First-principles data

gas-phase reaction between Zn(CH3)2 and NH2 yielding Zn(CH2)(CH3) and NH3 by abstraction
functional: ωB97X-D3(BJ)
Hirshfeld charge of Zn in the first product: 0.46 e
N-H distance (new bond, second product): 1.01 Å
Mayer bond order between the newly bonded N and H atoms in the second product: 1.00
Hirshfeld charge at the N center of the second product: -0.33 e